Simulation summary

bare a-InGaZnO4 surface, surface Ga atom (bonded to 4 O, and to O of the adsorbate; 2.2 Å below the adsorbate-free surface's top heavy atom) beside intact adsorbed MoO2Cl2, coverage = 0.86/nm2; r²SCAN ΔSCF on r²SCAN+rVV10 geometries (remark: its lab check passed, but had no case like this; one small patch, and a learned potential made the glass; partly dissociated, with a bond stretched by over 18%; its calibration, in a metal, may not carry over; at best metastable, as a reacted form is lower); Ga 2p3/2 binding energy (referenced to the vacuum level of the adsorbate-free surface, calibrated to one measured line) 1123.61 eV